DFT results

We ran mBEEF on MgPd5Ga in P4/mmm, #123 and found that its electronic density of states near the Fermi level (within about 0.4 eV) is 0.686 states/eV per atom.

When P_Sb (6-fold site) in InSb-IV in Cmcm, #63 (sublattice concentration 1/12) is calculated with r2SCAN, the electronic density of states near the Fermi level (within about 0.4 eV) is 0.383 states/eV per atom.